Crystal & Symmetry & System & Theory & Remark & ΔH_f [eV per atom] \\
\hline
AsHgSbSn₃ & P2₁/m & - & PET-OMat-S (machine-learned potential) & - & 0.02 \\
Se₄SnZr & C2/m & two-dimensional (2D) nanosheet, 1 monolayer & WC & doubtful: it includes the strain energy of another functional's geometry & -0.77 \\
AsGaInP & Pmm2 & - & r²SCAN & - & -0.41 \\
Ga₃In₅Se₄Te₄ & Cm & two-dimensional (2D) nanosheet, 1 monolayer & r2SCAN+D3(BJ)-ATM & - & -0.40 \\
KRhSe₂ & P-3m1 & - & PET-MAD-S 1.6 (machine-learned potential) & - & -0.88 \\
Sr5AgZn4 & P4/mmm & - & optPBE-vdW & doubtful: it includes the strain energy of another functional's geometry & -0.28 \\
Se₆VZr₂ & C2/m & - & rVV10 & - & -1.03 \\
CHf₂N & I4₁/amd & - & HSE & doubtful: it includes the strain energy of another functional's geometry & -1.50 \\